Computed values

formula	space group	system	functional	ionization potential [eV]
monoclinic Sc$_4$AlInN$_6$(010)	C2/m	film thickness 9.4 Å	HSEsol	4.01